First-principles data

Within HISS, N on O's site in amorphous In-Zn oxide (In:Zn = 5:1) (at an O site originally bonded to In at 2.08 Å, In at 2.13 Å, In at 2.17 Å, In at 2.27 Å, Fermi level at the conduction band minimum, against ½N2 and ½O2) (remark: a learned potential made the glass; not checked against measurements, and a related check on crystals missed; a single hole may be bound too weakly; one site in one model) is found to have a defect formation energy, q = 0 of 5.21 eV.

fluorine substituting for oxygen in amorphous indium gallium zinc oxide (In:Ga:Zn = 4:1:1) (O site originally coordinated by Zn (1.96 Å) and three In (2.09, 2.14, 2.20 Å), EF at the CBM, referenced to ½F2 and ½O2) was studied in r2SCAN (remark: a learned potential made the glass; not checked against measurements; one site in one model; in a larger cell the conduction band may take its electrons), where its defect formation energy, q = -1 equals 1.63 eV.

Within DD-PBE0, chlorine substituting for oxygen in amorphous indium gallium zinc oxide (In:Ga:Zn = 2:1:2) (O site originally coordinated by Ga (1.82 Å) and three In (2.17, 2.27, 2.31 Å), EF at the CBM, referenced to ½Cl2 and ½O2) (remark: a learned potential made the glass; not checked against measurements; one site in one model) is found to have a defect formation energy, q = +1 of 2.80 eV and a defect formation energy, q = -1 of 4.20 eV.

Within optB88-vdW//rev-vdW-DF2, SiH3SiH adsorbed on Sc/Si-terminated ScSi(010) (axes c < a < b) (remark: the same calculation in rev-vdW-DF2 missed its lab check) is found to have a formation energy referenced to gas-phase SiH4 and H2 of -1.38 eV.

Within optB88-vdW//rev-vdW-DF2, RuOCp adsorbed on Ru(10-11) (remark: the same calculation in rev-vdW-DF2 missed its lab check) is found to have a formation energy ΔEf with respect to solid ruthenium and gaseous CH4, H2O and H2 of 4.04 eV.

Within HISS, an N vacancy near the interface of Si3N4 on the polar faces of Al0.25Ga0.75N (4.0 Å into the amorphous Si3N4 from interface 2, the N face, (000-1), of Al0.25Ga0.75N against Si3N4, at a site bonded to 3 Si, Fermi level at the VBM of Al0.25Ga0.75N, against N2 molecules) (remark: one site in one model; not checked against measurements) is found to have a formation energy (q = +2) of -3.03 eV, a formation energy (q = +1) of -1.07 eV and a formation energy (q = 0) of 3.23 eV.

adsorbed CH2NH2 on Si-terminated Mo3Si(110) was studied in rev-vdW-DF2 (remark: this method missed its lab check), where its formation energy relative to CH4(g), NH3(g) and H2(g) equals 0.24 eV.

a single H atom bound to the Ir(111) slab already carrying 1.9 C2H5C5H4 fragments per nm² (simulation cell of 1.61 nm² in the surface plane) was studied in optB88-vdW//rev-vdW-DF2 (remark: the same calculation in rev-vdW-DF2 missed its lab check on clean surfaces), where its formation energy E_f with respect to gaseous H2 equals -0.34 eV.

H interstitial near the m-HfO2(001)/a-SiO2 interface (2.3 Å into the monoclinic HfO2 from interface 2, bonded to 1 O at charge +1, bonded to 2 Hf at charge -1, Fermi level at the VBM of monoclinic HfO2, against H2 molecules) was studied in HSE06 (remark: one site in one model; not checked against measurements), where its formation energy (q = 0) equals 2.72 eV.

Within rev-vdW-DF2, SiH2N(C(CH3)(NCH(CH3)2))(CH(CH3)2) adsorbed on Ni-terminated δ-Ni2Si(100) (axes b < a < c) (remark: this method missed its lab check) is found to have an E_f (vs. CH4(g), NH3(g), SiH4(g), H2(g)) of 3.60 eV.

BHN(C(CH3)(NCH3))(CH3) adsorbed on the Rh(111) surface was studied in optB88-vdW//rev-vdW-DF2 (remark: the same calculation in rev-vdW-DF2 missed its lab check; some starts fell apart, so it may be short-lived), where its E_f (vs. BH3(g), NH3(g), CH4(g), H2(g)) equals 0.73 eV.

Within r²SCAN+rVV10//rev-vdW-DF2, CH3CH2CHC adsorbed on Ni(111) (remark: the same calculation in rev-vdW-DF2 missed its lab check) is found to have a formation energy referenced to gas-phase CH4 and H2 of 3.37 eV.

a single H atom trapped in an O vacancy in amorphous InGaZnO4, cooled at 3 K/ps (averaged across sites, EF at the CBM, relative to half the O2 and half the H2 energies) was studied in r2SCAN (remark: a learned potential made the glass; not checked against measurements; some of its traps are shallow in r2SCAN, and may ionise in a larger cell), where its defect formation energy, q = -1 equals 4.98 eV.

Mo(HN(CH3)2)(N(CH3)2)2(NH) adsorbed on Mo/N-terminated β-Mo2N(001) was studied in optB88-vdW//rev-vdW-DF2 (remark: the same calculation in rev-vdW-DF2 missed its lab check), where its formation energy ΔEf with respect to solid molybdenum and gaseous CH4, NH3 and H2 equals 1.81 eV.

Within RPBE//rev-vdW-DF2, CH3C(CH3)N adsorbed on Cu(111) (remark: the same calculation in rev-vdW-DF2 missed its lab check) is found to have a formation energy relative to CH4(g), NH3(g) and H2(g) of 3.83 eV.

Co(CO)2 adsorbed on Al/Co-terminated CoAl(110) was studied in RPBE//rev-vdW-DF2 (remark: the same calculation in rev-vdW-DF2 missed its lab check), where its formation energy ΔEf with respect to solid cobalt and gaseous CH4, H2O and H2 equals 3.02 eV.

Within rev-vdW-DF2, atomic Si adsorbed on Ni/Si-terminated NiSi(111) precovered with 7.8 O per nm² (simulation cell of 1.16 nm² in the surface plane) (remark: this method missed its lab check on clean surfaces; the surface itself rearranges; the layer rearranges into a lower form than its reference; the layer has a lower arrangement that the search missed; the search may have missed a lower arrangement of the layer) is found to have a formation energy referenced to gas-phase SiH4 and H2 of -0.85 eV and a change in adsorption energy relative to the clean surface (positive = weaker binding) of -0.15 eV.

Within r2SCAN, H_i near the Al2O3/Al0.25Ga0.75N(0001) interface (1.2 Å into the amorphous Al2O3 from interface 1, the Ga face, (0001), of Al0.25Ga0.75N against Al2O3, bonded to 1 O at charge +1, bonded to 1 Al at charge -1, Fermi level at the VBM of Al0.25Ga0.75N, against H2 molecules) (remark: one site in one model; its depth differs with its charge; not checked against measurements) is found to have a formation energy (q = -1) of 3.81 eV.

amorphous indium gallium zinc oxide (In:Ga:Zn = 5:1:6 in atomic ratio) with interstitial fluorine (site of a twofold-coordinated fluoride anion at charge -1, F–Ga and F–Zn distances of 1.98 and 2.30 Å respectively, Fermi energy at the conduction band edge, with respect to ½F2) was studied in HISS (remark: a learned potential made the glass; not checked against measurements; one site in one model), where its defect formation energy, q = -1 equals -3.64 eV.

Within RPBE on r²SCAN geometries, a vacancy of Ta in amorphous Ir45Ta55 (mean over sites) (remark: not checked against measurements; a learned potential made the glass; only 2 sites gave a value; sites were chosen for an easy hop of the host's atom) is found to have a formation energy referenced to bulk Ta of 1.96 eV.

CC(O)CHCO adsorbed on Mo(111) was studied in rev-vdW-DF2 (remark: this method missed its lab check), where its formation energy relative to CH4(g), H2O(g) and H2(g) equals 3.07 eV.

Within HSE06 (relaxed in HSE06), an O vacancy holding one H in amorphous In-Ga-Zn oxide (In:Ga:Zn = 1:1:2) (mean over sites, Fermi level at the conduction band minimum, against ½O2 and ½H2) (remark: a learned potential made the glass; not checked against measurements; some of its traps are shallow in r2SCAN, and may ionise in a larger cell) is found to have a defect formation energy, q = -1 of 4.27 eV.

Within RPBE//rev-vdW-DF2, CHNH2 adsorbed on Al-terminated Al3Ta(110) (remark: the same calculation in rev-vdW-DF2 missed its lab check) is found to have a formation energy relative to CH4(g), NH3(g) and H2(g) of 2.08 eV.

Within optB88-vdW//rev-vdW-DF2, SiH2 on the Co/Si-terminated (110) surface of CoSi2 (remark: the same calculation in rev-vdW-DF2 missed its lab check) is found to have a formation energy referenced to gas-phase SiH4 and H2 of -0.57 eV.